Compound, Symmetry, Case, Method, Remark, Result
Rh2CoSeS3, #166, -, HSE03, doubtful: it includes the strain energy of another functional's geometry, mixing energy relative to CoRh2S4 and CoRh2Se4 in the Fd-3m structure 5.991 meV/atom
IrScLiSb, #216, "(110) facet, 9.0 Å slab", r2SCAN+D3(BJ)-ATM, -, work function Φ 2.6 eV